Computed values

We ran PET-OMAD-S (machine-learned potential) on orthorhombic Ba2CaHf3O9 [Amm2] (-1.2% [100] uniaxial strain) and found that its E_strained − E_unstrained is 1.883 meV per atom and its uniaxial stress (tension positive) is -3.606 GPa.